intermetallic Fe5CoGa2 [Pbam], -1.5% strain applied along the [100] axis by DFT (PBEsol) -> net moment 1.63 μB/atom
LiFeI4 [P2/m], spins alternating (010) planes by rev-vdW-DF2 -> net moment 0.00 μB/atom
intermetallic Fe12Al3Ga [Imm2], ferromagnetically ordered by HLE17 -> net moment 1.80 μB/atom
iron chromium sulfide Fe2Cr3S8 [R3m] by LAK -> net moment 0.31 μB/atom